Simulation summary

orthorhombic ZnGeAsP (I2$_{1}$2$_{1}$2$_{1}$, no. 24), (121)-oriented surface by DFT-r2SCAN → surface energy per unit area 0.86 J/m^2
monoclinic Pt$_{4}$Y$_{3}$Ge$_{6}$ (P2$_{1}$/m, no. 11), (011)-oriented surface by DFT-r2SCAN → surface energy per unit area 1.15 J/m^2
orthorhombic In$_{8}$SiO$_{14}$ (Pmc2$_{1}$, no. 26), (102)-oriented surface by DFT-r2SCAN → surface energy per unit area 0.82 J/m^2
KLiSO4 (Pna21), (111) surface by DFT-r2SCAN → surface energy per unit area 0.40 J/m^2
tetragonal Ni$_{2}$ErP$_{2}$ (I4/mmm, no. 139), (103)-oriented surface, spin-unpolarized by DFT-r2SCAN → surface energy per unit area 1.12 J/m^2
α-molybdenum disilicide (I4/mmm, no. 139), (001)-oriented surface by r2SCAN+rVV10 → surface energy per unit area 2.74 J/m^2
trigonal CrBiTeO$_{6}$ (P-31c, no. 163), (0001)-oriented surface by DFT-r2SCAN (remark: may be polar) → surface energy per unit area 1.49 J/m^2
tetragonal lanthanum oxytelluride (I4/mmm, no. 139), (001)-oriented surface by DFT-r2SCAN → surface energy per unit area 0.70 J/m^2